Simulation summary

Q: What does PBE0 give for K2O6BrCl (space group R3m) (remark: doubtful: it includes the strain energy of another functional's geometry)?
A: The mixing energy relative to KO₃Br and KO₃Cl in the R3m structure is 6.151 meV atom⁻¹.